r2SCAN run on intermetallic ErNi4Ag [F-43m, cubic], -0.5% isotropic strain within the (001) plane (remark: doubtful) finished: electronic density of states near the Fermi level (within about 0.2 eV) = 0.773 states/eV per atom, spin polarisation near the Fermi level = -57.80 %, E_strain = 0.543 meV/atom
SCAN run on Ti2SiGe [Pmma], -1% biaxial strain in the (010) plane finished: electronic density of states near the Fermi level (within about 0.2 eV) = 0.391 states/eV per atom, E_strain = 1.904 meV/atom, mean in-plane stress (negative in compression) = -1.401 GPa
PBEsol+SOC run on AgSn2 [Fm-3m] (remark: doubtful) finished: electronic density of states near the Fermi level (within about 0.2 eV) = 0.574 states/eV per atom, mean Fermi speed = 9.540 10⁵ m/s
PBEsol run on TaCrN2 (tantalum chromium nitride) [Imm2, orthorhombic] finished: electronic density of states near the Fermi level (within about 0.2 eV) = 0.547 states/eV per atom, mean Fermi speed = 2.782 10⁵ m/s
optB88-vdW run on B2 FeRh [Pm-3m] finished: electronic density of states near the Fermi level (within about 0.2 eV) = 1.157 states/eV per atom, mean Fermi speed = 2.943 10⁵ m/s, spin polarisation near the Fermi level = -79.75 %, largest local spin magnetic moment μ_spin = 3.100 Bohr magnetons [experiment: ordered moment = 3.3 μB (CsCl type, for Fe, antiferromagnetic state, low temperature, near-equiatomic)]
PBE run on CoZnO2 (cobalt zinc oxide) [P3m1, trigonal] (remark: not the ground state; doubtful) finished: electronic density of states near the Fermi level (within about 0.2 eV) = 0.360 states/eV per atom, spin polarisation near the Fermi level = -95.90 %
r2SCAN run on Mo2RhPt [P3m1] finished: electronic density of states near the Fermi level (within about 0.2 eV) = 1.005 states/eV per atom
PW91 run on Ga4N2PAs [P3m1, trigonal], +0.75% uniaxial deformation along [0001] finished: electronic density of states near the Fermi level (within about 0.2 eV) = 0.076 states/eV per atom
PBE run on intermetallic MgZrRuSn [F-43m, cubic] finished: electronic density of states near the Fermi level (within about 0.2 eV) = 0.450 states/eV per atom, mean Fermi speed = 3.386 10⁵ m/s
rSCAN run on RuIr2Si6 [I4/mmm] finished: electronic density of states near the Fermi level (within about 0.2 eV) = 0.414 states/eV per atom
PBEsol run on Nb [Im-3m] finished: electronic density of states near the Fermi level (within about 0.2 eV) = 1.544 states/eV per atom, mean Fermi speed = 5.535 10⁵ m/s
PBE+D3(BJ) run on CaNS3 [R-3, rhombohedral] finished: electronic density of states near the Fermi level (within about 0.2 eV) = 0.148 states/eV per atom
revPBE run on NiSBr, sheet, +6% uniaxial strain along a shortest lattice vector finished: electronic density of states near the Fermi level (within about 0.2 eV) = 0.740 states/eV per atom, E_strain = 21.57 meV/atom, in-plane uniaxial stress (+ tensile, − compressive) = 3.954 N/m
PBE run on ordered Sn1.5Ge0.5C [P3m1, trigonal] (remark: doubtful: the k-mesh, or the interpolation on it, may be too coarse) finished: electronic density of states near the Fermi level (within about 0.2 eV) = 0.248 states/eV per atom
PBE run on RuCuGa4 [Pmmm], +1.5% biaxial strain in the (001) plane finished: electronic density of states near the Fermi level (within about 0.2 eV) = 0.359 states/eV per atom
LDA run on Cu3Sn [P63/mmc], +3% uniaxial strain along [1-100] finished: electronic density of states near the Fermi level (within about 0.2 eV) = 0.265 states/eV per atom, uniaxial stress (+ tensile, − compressive) = 2.451 GPa